Calculated properties

Q: What does DFT-LDA give for a freestanding sheet of Al4TeSe2S (+1.5% in-plane biaxial strain)?
A: The E_strained − E_unstrained is 3.588 meV per atom and the mean normal membrane stress (tension positive) is 1.310 N/m.

Task: estimate the PET-MAD-S 1.6 (machine-learned potential) result for zinc-blende Si0.5Ge0.5 (+0.8% (001) biaxial strain).
Answer: E_strained − E_unstrained 1.189 meV per atom and ⟨σ∥⟩ (tension positive) 1.054 GPa

Task: estimate the rev-vdW-DF2 result for PbSnCTe (R3m) (+3% uniaxial strain along [11-20], other dimensions held) (remark: doubtful).
Answer: E_strained − E_unstrained 6.937 meV per atom

Q: What does DFT (PBE) give for In4Ga2P3As3 (Cm) (-1% biaxial strain in the (001) plane)?
A: The E_strained − E_unstrained is 1.949 meV per atom and the ⟨σ∥⟩ (tension positive) is -1.179 GPa.

Task: estimate the DFT-LDA result for InF3 (Pm-3m) (-2% (110) biaxial strain).
Answer: E_strained − E_unstrained 6.968 meV per atom and ⟨σ∥⟩ (tension positive) -3.305 GPa

Q: What does DFT (PBE) give for GaAl2P2As (Cm) (+2% (001) biaxial strain)?
A: The E_strained − E_unstrained is 8.966 meV per atom and the ⟨σ∥⟩ (tension positive) is 3.254 GPa.

Task: estimate the PET-OMAD-S (machine-learned potential) result for VNb5N6 (P-6m2) (-2% (11-20) biaxial strain).
Answer: E_strained − E_unstrained 14.69 meV per atom and ⟨σ∥⟩ (tension positive) -11.78 GPa

Task: estimate the DFT (PBEsol) result for defect chalcopyrite CdGa2Te4 (I-4) (+1.5% strain along [001], no Poisson relaxation).
Answer: E_strained − E_unstrained 0.962 meV per atom and σ (uniaxial, tension positive) 0.713 GPa

Task: estimate the r2SCAN+D3(BJ) result for Pt4SSe4Te3 (Pm) ([010], [001] shear strain component = +3.6%).
Answer: E_strained − E_unstrained 2.671 meV per atom and τ 1.084 GPa

Task: estimate the DFT (PBEsol) result for CsSrCl3 (Cm) (-1.5% uniaxial strain parallel to [100]).
Answer: E_strained − E_unstrained 0.457 meV per atom and σ (uniaxial, tension positive) -0.250 GPa

Task: estimate the SevenNet-0 (machine-learned potential) result for In2GaAlO6 (R3) (-1.5% (0001) biaxial strain).
Answer: E_strained − E_unstrained 5.791 meV per atom and ⟨σ∥⟩ (tension positive) -5.646 GPa

Task: estimate the DFT (PBEsol) result for Na6SbBi (P-6m2) (+1% uniaxial strain parallel to [0001]).
Answer: E_strained − E_unstrained 0.252 meV per atom and σ (uniaxial, tension positive) 0.422 GPa

Task: estimate the rev-vdW-DF2 result for PtPdSe3S (P21) (+1.5% uniaxial strain along [010]).
Answer: E_strained − E_unstrained 1.829 meV per atom and σ (uniaxial, tension positive) 1.817 GPa

Q: What does MACE-MPA-0+D3(BJ) (machine-learned potential) give for BaAg2SnSe4 (I222) (+1.5% uniaxial strain along [001])?
A: The E_strained − E_unstrained is 0.584 meV per atom and the σ (uniaxial, tension positive) is 0.462 GPa.

Task: estimate the DFT (PBEsol) result for NaLaTi2O6 (I-42m) (-2.4% biaxial strain in the (100) plane).
Answer: E_strained − E_unstrained 16.31 meV per atom and ⟨σ∥⟩ (tension positive) -9.921 GPa

Q: What does rev-vdW-DF2 give for h-BN (P6_3/mmc) (-0.5% (0001) biaxial strain)?
A: The E_strained − E_unstrained is 1.640 meV per atom and the ⟨σ∥⟩ (tension positive) is -5.551 GPa.

Task: estimate the PET-MAD-S 1.6 (machine-learned potential) result for TaNbO5 (Pm) (+1% (001) biaxial strain).
Answer: E_strained − E_unstrained 3.555 meV per atom and ⟨σ∥⟩ (tension positive) 4.136 GPa

Task: estimate the DFT-LDA result for Sn5Si7 (P3m1) (-0.8% (10-10) biaxial strain).
Answer: E_strained − E_unstrained 1.484 meV per atom and ⟨σ∥⟩ (tension positive) -1.111 GPa

Q: What does r2SCAN meta-GGA give for In3GaTe3Se (Immm) (+0.8% uniaxial strain parallel to [100]) (remark: doubtful)?
A: The E_strained − E_unstrained is 0.426 meV per atom.

Task: estimate the PET-OMAD-S (machine-learned potential) result for Ga2AlN3 (P3m1) (-1% (11-20) biaxial strain).
Answer: E_strained − E_unstrained 2.652 meV per atom and ⟨σ∥⟩ (tension positive) -3.796 GPa

Task: estimate the PBE+D4 result for InGa3AlSb5 (Imm2) (+2.4% (001) biaxial strain) (remark: doubtful).
Answer: E_strained − E_unstrained 7.281 meV per atom

Q: What does PET-OMat-S (machine-learned potential) give for Mg14SnSb (Amm2) (-1.6% (001) biaxial strain)?
A: The E_strained − E_unstrained is 2.645 meV per atom and the ⟨σ∥⟩ (tension positive) is -1.159 GPa.

Q: What does DFT-LDA give for GeSb2Te4 (R3m) (+1.8% shear strain between [1-100] and [11-20])?
A: The E_strained − E_unstrained is 0.992 meV per atom and the τ is 0.589 GPa.

Task: estimate the PET-OMAD-S (machine-learned potential) result for InGa3Al2As6 (P3m1) (-1% (11-20) biaxial strain).
Answer: E_strained − E_unstrained 1.873 meV per atom and ⟨σ∥⟩ (tension positive) -1.262 GPa

Q: What does MACE-MPA-0 (machine-learned potential) give for Cd3In2SiO8 (Cm) (+2% biaxial (100) strain at constant perpendicular cell length)?
A: The E_strained − E_unstrained is 7.524 meV per atom and the ⟨σ∥⟩ (tension positive) is 4.217 GPa.

Q: What does PET-MAD-S 1.6 (machine-learned potential) give for Sc2InN3 (C2/m) (+1.6% biaxial strain in the (001) plane)?
A: The E_strained − E_unstrained is 6.737 meV per atom and the ⟨σ∥⟩ (tension positive) is 5.500 GPa.

Q: What does Stillinger-Weber (force field) give for ordered ZnS0.5Se0.5 (P3m1) (-1.5% uniaxial strain parallel to [0001])?
A: The E_strained − E_unstrained is 1.679 meV per atom and the σ (uniaxial, tension positive) is -1.671 GPa.

Q: What does CHGNet 0.3.0 (machine-learned potential) give for TiIrO4 (I-4m2) (+1% uniaxial strain parallel to [110])?
A: The E_strained − E_unstrained is 0.290 meV per atom and the σ (uniaxial, tension positive) is 0.751 GPa.

Task: estimate the PET-OMat-S (machine-learned potential) result for purple plague (AuAl2) (-1.6% uniaxial strain parallel to [001]).
Answer: E_strained − E_unstrained -0.065 meV per atom and σ (uniaxial, tension positive) 0.054 GPa

Q: What does MACE-MPA-0 (machine-learned potential) give for InGaAl2O6 (Cm) (+0.75% (010) biaxial strain)?
A: The E_strained − E_unstrained is 1.234 meV per atom and the ⟨σ∥⟩ (tension positive) is 2.325 GPa.

Task: estimate the r2SCAN meta-GGA result for BaSrTi2O6 (Fm-3m) (+0.5% uniaxial strain parallel to [110]).
Answer: E_strained − E_unstrained 0.250 meV per atom and σ (uniaxial, tension positive) 1.487 GPa

Task: estimate the PET-MAD-S 1.6+D3(BJ) (machine-learned potential) result for a freestanding sheet of BiCl3 (uniaxially strained in-plane by -1.6%, normal to a shortest lattice vector).
Answer: E_strained − E_unstrained 0.388 meV per atom and 2D uniaxial stress σ (positive in tension) -0.141 N/m